Computed values

Calculations on an O atom (of a hydroxyl; neighbours Ga at 1.92 Å (which has 4 O), Ga at 1.94 Å (5 O); H at 0.990 Å; 0.99 Å from the defect) at interstitial H (charge +1; as a hydroxyl; nearest metals Ga at 2.4 Å, Ga at 2.4 Å, Ga at 2.6 Å, Ga at 2.9 Å and Ga at 2.9 Å) in gallium zinc oxide (amorphous, 2 Ga per 1 Zn) with LAK with a full core hole on r²SCAN geometries (remark: such values missed their lab check; a learned potential made the glass; includes a lasting rearrangement of the glass) yield a change in oxygen K-edge X-ray absorption onset energy from that of the same atom without the defect of 1.87 eV and an O K-edge NEXAFS centroid shift referenced to the same atom without the defect of 0.98 eV.

Calculations on an O atom (neighbours In at 2.10 Å (which has 5 O), In at 2.15 Å (3 O), In at 2.20 Å (6 O); 3.15 Å from the defect) at an O vacancy (charge 0; the missing O was bonded to 3 In; nearest metals In at 1.6 Å, In at 2.0 Å, In at 2.4 Å, Zn at 3.1 Å and In at 3.5 Å) in indium zinc oxide (amorphous, 2 In per 1 Zn) with r²SCAN with a full core hole (remark: such values missed their lab check; a learned potential made the glass) yield a change in oxygen K-edge X-ray absorption onset energy from that of the same atom without the defect of -0.19 eV and an O K-edge NEXAFS centroid shift referenced to the same atom without the defect of -0.23 eV.

With LAK with a full core hole on r²SCAN geometries, we obtain for an O atom (neighbours Zn at 1.94 Å (which has 4 O), Zn at 1.98 Å (4 O), Zn at 2.01 Å (4 O), Zn at 2.17 Å (5 O); 2.06 Å from the defect) at an O vacancy (charge +2; the missing O was bonded to 4 Zn; nearest metals Zn at 1.9 Å, Zn at 2.0 Å, Zn at 2.2 Å, Zn at 2.5 Å and Zn at 3.4 Å) in amorphous multicomponent oxide with In, Ga and Zn cations in a mole ratio of 1:1:4 (remark: such values missed their lab check; a learned potential made the glass; includes a lasting rearrangement of the glass) a change in oxygen K-edge X-ray absorption onset energy from that of the same atom without the defect of -0.86 eV and an O K-edge NEXAFS centroid shift referenced to the same atom without the defect of 0.18 eV.

With r²SCAN with a full core hole, we obtain for an O atom (neighbours In at 2.08 Å (which has 5 O), In at 2.12 Å (3 O), In at 2.15 Å (6 O); 2.79 Å from the defect) at an O vacancy (charge 0; the missing O was bonded to 3 In; nearest metals In at 1.8 Å, In at 2.0 Å, In at 2.6 Å, In at 3.5 Å and In at 3.8 Å) in amorphous In2O3 (remark: such values missed their lab check; a learned potential made the glass; the structure isn't a minimum in HSE06) a change in oxygen K-edge X-ray absorption onset energy from that of the same atom without the defect of -0.38 eV and an O K-edge NEXAFS centroid shift referenced to the same atom without the defect of 0.14 eV.

Calculations on the O atom (of those within 4 Å) whose 1s level changes most at an O vacancy (charge +2) in amorphous multicomponent oxide with In, Ga and Zn cations in a mole ratio of 1:1:2 with LAK with a full core hole on r²SCAN geometries (remark: such values missed their lab check; a learned potential made the glass; some sites aren't minima in HSE06; most sites include a lasting rearrangement of the glass) yield an E_onset(defect) − E_onset(defect-free) for the O K edge of the same atom, averaged over 35 sites of -0.26 eV, a displacement of the oxygen K-edge absorption threshold energy from the same atom's defect-free value, minimum over 35 sites of -1.41 eV, an edge-onset shift ΔE in the O K-edge absorption spectrum versus the same atom in the defect-free host, highest of 35 sites of 0.98 eV, a 1σ spread in the O K-edge onset shift across 35 sites of 0.45 eV, a site-averaged O K-edge onset shift ΔE_onset for O bonded to 1 Ga and 2 Zn (3 sites, relative to the same atom in the defect-free cell) of -0.74 eV and a site-averaged O K-edge onset shift ΔE_onset for O bonded to 1 Ga and 3 Zn (5 sites, relative to the same atom in the defect-free cell) of 0.13 eV.

With LAK with a full core hole on r²SCAN geometries, we obtain for an O atom (of a hydroxyl; neighbours In at 2.14 Å (which has 5 O), In at 2.22 Å (6 O), In at 2.33 Å (5 O); H at 1.001 Å; 1.0 Å from the defect) at interstitial H (charge +1; as a hydroxyl; nearest metals In at 2.5 Å, In at 2.6 Å, In at 2.7 Å, In at 2.9 Å and In at 3.0 Å) in indium zinc oxide (amorphous, 5 In per 1 Zn) (remark: such values missed their lab check; a learned potential made the glass) a change in oxygen K-edge X-ray absorption onset energy from that of the same atom without the defect of 2.16 eV and an O K-edge NEXAFS centroid shift referenced to the same atom without the defect of 1.19 eV.

Calculations on a hydroxyl's O at interstitial H (charge +1) in amorphous InGaZnO4 quenched at 270 K/ps with LAK with a full core hole on r²SCAN geometries (remark: such values missed their lab check; a learned potential made the glass; some sites include a lasting rearrangement of the glass) yield an edge-onset shift ΔE in the O K-edge absorption spectrum versus the same atom in the defect-free host, highest of 36 sites of 2.70 eV, a 1σ spread in the O K-edge onset shift across 36 sites of 0.42 eV, a site-averaged O K-edge onset shift ΔE_onset for O bonded to 2 In and 1 Zn (7 sites, relative to the same atom in the defect-free cell) of 1.95 eV, a site-averaged O K-edge onset shift ΔE_onset for O bonded to 1 In and 1 Ga (4 sites, relative to the same atom in the defect-free cell) of 2.12 eV, a ΔE_onset(O K-edge), defect minus pristine at the same atom, mean of 6 sites bonded to 1 In, 1 Ga and 1 Zn of 1.95 eV and a site-averaged O K-edge onset shift ΔE_onset for O bonded to 1 In and 2 Zn (6 sites, relative to the same atom in the defect-free cell) of 1.84 eV.

With LAK with a full core hole on r²SCAN geometries, we obtain for an O atom (neighbours Ga at 1.89 Å (which has 3 O), In at 2.14 Å (5 O), In at 2.29 Å (5 O), In at 2.29 Å (6 O); 2.27 Å from the defect) at an O vacancy (charge 0; the missing O was bonded to 2 In and 1 Ga; nearest metals Ga at 1.5 Å, In at 1.6 Å, In at 2.3 Å, In at 3.2 Å and In at 3.5 Å) in amorphous multicomponent oxide with In, Ga and Zn cations in a mole ratio of 10:1:1 (remark: such values missed their lab check; a learned potential made the glass) a change in oxygen K-edge X-ray absorption onset energy from that of the same atom without the defect of -0.60 eV and an O K-edge NEXAFS centroid shift referenced to the same atom without the defect of -0.32 eV.

With r²SCAN with half a core hole, we obtain for an O atom (of a hydroxyl; neighbours Ga at 1.97 Å (which has 5 O), In at 2.22 Å (6 O), In at 2.47 Å (6 O); H at 0.975 Å; 0.97 Å from the defect) at interstitial H (charge +1; as a hydroxyl; nearest metals Ga at 2.4 Å, In at 2.6 Å, Ga at 2.7 Å, Ga at 2.7 Å and In at 3.2 Å) in amorphous multicomponent oxide with In, Ga and Zn cations in a mole ratio of 3:2:1 (remark: such values missed their lab check; a learned potential made the glass) a change in oxygen K-edge X-ray absorption onset energy from that of the same atom without the defect of 2.40 eV and an O K-edge NEXAFS centroid shift referenced to the same atom without the defect of 1.39 eV.

With r²SCAN with half a core hole, we obtain for an O atom (of a hydroxyl; neighbours Ga at 2.03 Å (which has 5 O), Ga at 2.10 Å (5 O), In at 2.31 Å (6 O); H at 0.971 Å; 0.97 Å from the defect) at interstitial H (charge +1; as a hydroxyl; nearest metals Ga at 2.5 Å, In at 2.6 Å, Ga at 2.6 Å, Ga at 2.7 Å and In at 2.8 Å) in amorphous In-Ga oxide (In:Ga = 1:1) (remark: such values missed their lab check; a learned potential made the glass; includes a lasting rearrangement of the glass) a change in oxygen K-edge X-ray absorption onset energy from that of the same atom without the defect of 1.20 eV and an O K-edge NEXAFS centroid shift referenced to the same atom without the defect of 1.15 eV.

Calculations on an O atom (neighbours Ga at 1.83 Å (which has 4 O), Ga at 1.95 Å (5 O), In at 2.07 Å (4 O); 2.74 Å from the defect) at an O vacancy (charge +2; the missing O was bonded to 1 In and 2 Ga; nearest metals Ga at 2.2 Å, Ga at 2.4 Å, Ga at 2.8 Å, Ga at 2.8 Å and In at 2.9 Å) in amorphous In-Ga oxide (In:Ga = 1:5) with r²SCAN with half a core hole (remark: such values missed their lab check; a learned potential made the glass) yield a change in oxygen K-edge X-ray absorption onset energy from that of the same atom without the defect of -0.25 eV and an O K-edge NEXAFS centroid shift referenced to the same atom without the defect of 0.01 eV.

With r²SCAN with a full core hole, we obtain for an O atom (of a hydroxyl; neighbours Ga at 1.90 Å (which has 4 O), Ga at 1.90 Å (4 O); H at 0.969 Å; 0.97 Å from the defect) at interstitial H (charge +1; as a hydroxyl; nearest metals Ga at 2.5 Å, Ga at 2.5 Å, Ga at 2.8 Å, Zn at 3.1 Å and Zn at 3.3 Å) in gallium zinc oxide (amorphous, 5 Ga per 1 Zn) (remark: such values missed their lab check; a learned potential made the glass) a change in oxygen K-edge X-ray absorption onset energy from that of the same atom without the defect of 2.53 eV and an O K-edge NEXAFS centroid shift referenced to the same atom without the defect of 1.35 eV.

Calculations on an O atom (neighbours Zn at 1.91 Å (which has 3 O), Zn at 1.95 Å (4 O), Zn at 2.00 Å (4 O), Zn at 2.07 Å (5 O); 2.73 Å from the defect) at an O vacancy (charge 0; the missing O was bonded to 1 In and 3 Zn; nearest metals In at 1.9 Å, Zn at 2.0 Å, Zn at 2.5 Å, Zn at 2.6 Å and Zn at 3.3 Å) in indium zinc oxide (amorphous, 1 In per 2 Zn) with LAK with a full core hole on r²SCAN geometries (remark: such values missed their lab check; a learned potential made the glass; the structure isn't a minimum in HSE06; includes a lasting rearrangement of the glass) yield a change in oxygen K-edge X-ray absorption onset energy from that of the same atom without the defect of -0.11 eV and an O K-edge NEXAFS centroid shift referenced to the same atom without the defect of -0.01 eV.

Calculations on an O atom (neighbours Zn at 1.95 Å (which has 4 O), Ga at 1.96 Å (3 O), Zn at 1.98 Å (4 O), In at 2.21 Å (5 O); 3.21 Å from the defect) at an O vacancy (charge 0; the missing O was bonded to 1 Ga and 2 Zn; nearest metals Zn at 1.3 Å, Ga at 1.6 Å, Ga at 2.8 Å, Zn at 2.9 Å and Zn at 3.4 Å) in amorphous multicomponent oxide with In, Ga and Zn cations in a mole ratio of 1:3:6 with r²SCAN with half a core hole (remark: such values missed their lab check; a learned potential made the glass) yield a change in oxygen K-edge X-ray absorption onset energy from that of the same atom without the defect of 0.15 eV and an O K-edge NEXAFS centroid shift referenced to the same atom without the defect of -0.19 eV.

Calculations on an O atom (neighbours Zn at 1.82 Å (which has 3 O), Zn at 1.93 Å (4 O), Zn at 1.95 Å (5 O); 3.61 Å from the defect) at an O vacancy (charge +2; the missing O was bonded to 2 Ga and 2 Zn; nearest metals Zn at 2.1 Å, Ga at 2.5 Å, Ga at 2.6 Å, Ga at 2.6 Å and Zn at 2.7 Å) in gallium zinc oxide (amorphous, 1 Ga per 2 Zn) with r²SCAN with half a core hole (remark: such values missed their lab check; a learned potential made the glass) yield a change in oxygen K-edge X-ray absorption onset energy from that of the same atom without the defect of -0.21 eV and an O K-edge NEXAFS centroid shift referenced to the same atom without the defect of 0.51 eV.

Calculations on an O atom (neighbours Ga at 1.88 Å (which has 5 O), Zn at 2.04 Å (4 O), In at 2.18 Å (4 O), In at 2.25 Å (6 O); 2.43 Å from the defect) at an O vacancy (charge +2; the missing O was bonded to 2 In and 1 Zn; nearest metals In at 1.7 Å, In at 2.4 Å, Zn at 2.8 Å, Ga at 3.1 Å and Zn at 3.5 Å) in amorphous multicomponent oxide with In, Ga and Zn cations in a mole ratio of 2:1:2 with LAK with a full core hole on r²SCAN geometries (remark: such values missed their lab check; a learned potential made the glass) yield a change in oxygen K-edge X-ray absorption onset energy from that of the same atom without the defect of -0.32 eV and an O K-edge NEXAFS centroid shift referenced to the same atom without the defect of -0.28 eV.

Calculations on an O atom (neighbours Ga at 1.83 Å (which has 4 O), In at 2.06 Å (5 O), In at 2.11 Å (5 O); 2.66 Å from the defect) at an O vacancy (charge +2; the missing O was bonded to 2 In and 1 Ga; nearest metals In at 2.3 Å, Ga at 2.6 Å, In at 2.8 Å, Zn at 3.0 Å and In at 3.8 Å) in amorphous multicomponent oxide with In, Ga and Zn cations in a mole ratio of 4:1:1 with LAK with a full core hole on r²SCAN geometries (remark: such values missed their lab check; a learned potential made the glass) yield a change in oxygen K-edge X-ray absorption onset energy from that of the same atom without the defect of -0.22 eV and an O K-edge NEXAFS centroid shift referenced to the same atom without the defect of -0.20 eV.

Calculations on an O atom (neighbours Ga at 1.86 Å (which has 4 O), Ga at 1.90 Å (5 O), In at 2.07 Å (5 O); 3.8 Å from the defect) at an O vacancy (charge 0; the missing O was bonded to 1 In and 2 Ga; nearest metals Ga at 1.7 Å, In at 1.8 Å, Ga at 2.4 Å, Ga at 3.4 Å and Ga at 3.4 Å) in amorphous In-Ga oxide (In:Ga = 1:2) with r²SCAN with a full core hole (remark: such values missed their lab check; a learned potential made the glass; it may ionize in a larger cell) yield a change in oxygen K-edge X-ray absorption onset energy from that of the same atom without the defect of 0.33 eV and an O K-edge NEXAFS centroid shift referenced to the same atom without the defect of -0.19 eV.

With LAK with a full core hole on r²SCAN geometries, we obtain for an O atom (neighbours Ga at 1.85 Å (which has 4 O), Ga at 1.91 Å (4 O), Zn at 2.11 Å (4 O); 1.55 Å from the defect) at an O vacancy (charge +2; the missing O was bonded to 2 Ga and 2 Zn; nearest metals Ga at 1.8 Å, Ga at 2.0 Å, Zn at 2.1 Å, Zn at 2.6 Å and Zn at 3.4 Å) in gallium zinc oxide (amorphous, 1 Ga per 1 Zn) (remark: such values missed their lab check; a learned potential made the glass) a change in oxygen K-edge X-ray absorption onset energy from that of the same atom without the defect of 0.22 eV and an O K-edge NEXAFS centroid shift referenced to the same atom without the defect of -0.37 eV.

With r²SCAN with half a core hole, we obtain for the O atom (of those within 4 Å) whose 1s level changes most at an O vacancy (charge +2) in amorphous multicomponent oxide with In, Ga and Zn cations in a mole ratio of 4:2:3 (remark: such values missed their lab check; a learned potential made the glass; some sites aren't minima in HSE06; some sites include a lasting rearrangement of the glass) a ΔE_onset(O K-edge), defect minus pristine at the same atom, mean of 5 sites bonded to 2 In, 1 Ga and 1 Zn of 0.07 eV, an O K-edge XANES onset-energy shift relative to the defect-free host at the same atom, averaged over the 3 sites coordinated by 3 In of 0.00 eV, a site-averaged O K-edge onset shift ΔE_onset for O bonded to 3 In and 1 Zn (3 sites, relative to the same atom in the defect-free cell) of -0.46 eV, an average shift in the center of gravity of the O K-edge absorption spectrum relative to the same atom without the defect (24 sites) of -0.11 eV, a shift in the centre of gravity of the O K-edge absorption with respect to the same atom in the absence of the defect, minimum across 24 sites of -0.60 eV and a first-moment (centroid) shift ΔE of the O K-edge absorption versus the same atom in the defect-free host, highest of 24 sites of 0.43 eV.

With LAK with a full core hole on r²SCAN geometries, we obtain for an O atom (neighbours Ga at 1.86 Å (which has 5 O), Ga at 2.05 Å (5 O), In at 2.13 Å (5 O); 1.92 Å from the defect) at an O vacancy (charge +2; the missing O was bonded to 3 Ga; nearest metals Ga at 1.8 Å, Ga at 2.1 Å, Ga at 2.3 Å, In at 2.8 Å and Ga at 3.3 Å) in amorphous multicomponent oxide with In, Ga and Zn cations in a mole ratio of 1:4:1 (remark: such values missed their lab check; a learned potential made the glass; includes a lasting rearrangement of the glass) a change in oxygen K-edge X-ray absorption onset energy from that of the same atom without the defect of 0.51 eV and an O K-edge NEXAFS centroid shift referenced to the same atom without the defect of 0.24 eV.

With r²SCAN with a full core hole, we obtain for an O atom (neighbours Ga at 1.87 Å (which has 4 O), Ga at 1.93 Å (4 O), Ga at 1.94 Å (5 O); 2.69 Å from the defect) at an O vacancy (charge +2; the missing O was bonded to 1 In, 2 Ga and 1 Zn; nearest metals Zn at 2.2 Å, Ga at 2.3 Å, Ga at 2.3 Å, In at 2.5 Å and Ga at 3.3 Å) in amorphous In-Ga-Zn oxide (In:Ga:Zn = 2:3:1) (remark: such values missed their lab check; a learned potential made the glass; includes a lasting rearrangement of the glass) a change in oxygen K-edge X-ray absorption onset energy from that of the same atom without the defect of -0.62 eV and an O K-edge NEXAFS centroid shift referenced to the same atom without the defect of -0.25 eV.

With r²SCAN with a full core hole, we obtain for the O atom (of those within 4 Å) whose 1s level changes most at an O vacancy (charge +2) in amorphous multicomponent oxide with In, Ga and Zn cations in a mole ratio of 3:1:2 (remark: such values missed their lab check; a learned potential made the glass; some sites aren't minima in HSE06; some sites include a lasting rearrangement of the glass) an edge-onset shift ΔE in the O K-edge absorption spectrum versus the same atom in the defect-free host, highest of 29 sites of 0.62 eV, a 1σ spread in the O K-edge onset shift across 29 sites of 0.43 eV, a ΔE_onset(O K-edge), defect minus pristine at the same atom, mean of 6 sites bonded to 2 In, 1 Ga and 1 Zn of -0.10 eV, a site-averaged O K-edge onset shift ΔE_onset for O bonded to 2 In and 2 Zn (5 sites, relative to the same atom in the defect-free cell) of -0.10 eV, an O K-edge XANES onset-energy shift relative to the defect-free host at the same atom, averaged over the 3 sites coordinated by 3 In of -0.30 eV and a ΔE_onset(O K-edge), defect minus pristine at the same atom, mean of 3 sites bonded to 1 In, 1 Ga and 1 Zn of -0.35 eV.

Calculations on an O atom (neighbours Ga at 1.93 Å (which has 4 O), In at 2.08 Å (5 O), In at 2.23 Å (6 O); 1.95 Å from the defect) at an O vacancy (charge +2; the missing O was bonded to 3 In and 1 Zn; nearest metals In at 2.1 Å, In at 2.4 Å, In at 2.7 Å, Zn at 2.8 Å and Zn at 3.4 Å) in amorphous In-Ga-Zn oxide (In:Ga:Zn = 2:1:3) with r²SCAN with a full core hole (remark: such values missed their lab check; a learned potential made the glass; includes a lasting rearrangement of the glass) yield a change in oxygen K-edge X-ray absorption onset energy from that of the same atom without the defect of -0.87 eV and an O K-edge NEXAFS centroid shift referenced to the same atom without the defect of -0.13 eV.